Computed values

crystal & space group & system & theory & near-Fermi-level density of states (DOS, window half-width ≈ 0.4 eV) [states/eV per atom] \\
\hline
Hf3Zr2C4N & R-3m, no. 166 & S substitutional on N, 1 in 4 & r2SCAN+rVV10 & 0.187 \\